Computed values

C14 Laves phase ScTc2, (10-10)-oriented surface, 13.5 Å thick layer by GAM → DOS within ~0.2 eV of EF 1.027 states/eV per atom
Cs6Tl3Ti3Br16Cl2 [I4mm], large pair separation by hybrid DFT (HSE06) (remark: doubtful) → calculated widest gap in the density of states around EF 2.663 eV